First-principles data

We ran RPBE on r²SCAN geometries on an extra Ge atom in amorphous Ni50Zr50 (relaxed from the largest voids, mean over sites) (remark: the same calculation in r2SCAN missed its lab check; a learned potential made the glass; other atoms move most in some hops; single hops understate the barrier to diffusion) and found that its E_m of the easiest single hop is 0.80 eV.